Calculated properties

[DFT-r2SCAN] missing O atom with S added, near the boundary of amorphous SiO₂ on amorphous InGaZnO₄, 1.3 Å from interface 1 on the amorphous InGaZnO₄ side (remark: one site in one model; shallow levels aren't counted; the passivant doesn't stay bonded at the defect; includes a wider rearrangement of the stack; a more oxidized form may be more stable; its depth differs with its charge): thermodynamically stable charge state with EF at the valence band maximum of amorphous InGaZnO₄ = 6 e